Calculated properties

According to r2SCAN, B20 NiSi (uniaxially strained by -1% along [001]) has an electronic DOS in a window of about ±0.2 eV centered on the Fermi energy of 0.308 states/eV per atom. According to LAK, Hf2TiC3 (Immm) has an electronic DOS in a window of about ±0.2 eV centered on the Fermi energy of 0.114 states/eV per atom.